Computed values

1. YLaO₃ (C2/m, no. 12): DFT (PBEsol) (remark: doubtful: the cell and its end members may not have kept one structure) mixing energy relative to Y₂O₃ and La₂O₃ in the C2/m structure 25.10 meV per atom